{"formula": "GeSeS", "sg": "Pmm2, orthorhombic", "case": "T = 300 K", "xc": "r2SCAN+rVV10", "a-axis phonon thermal conductivity κph [W/mK]": 30, "κ_lat (b axis) [W/mK]": 22, "κph ∥ c [W/mK]": 1.1}
{"formula": "Sr2MnO4", "sg": "I4/mmm, tetragonal", "case": "T = 600 K", "xc": "r2SCAN+U", "a-axis phonon thermal conductivity κph [W/mK]": 5.7, "κ_lat (b axis) [W/mK]": 5.7, "κph ∥ c [W/mK]": 3.8}